Simulation summary

When Al(CH3)3 adsorbed on CH3-precovered Mo(321) with 7.2 CH3 per nm² (cell cross-section 1.11 nm^2) is calculated with rev-vdW-DF2 (remark: it may split as it lands; the search may have missed a lower arrangement of the layer), the d_max(Al-C) within the adsorbate is 1.98 Å.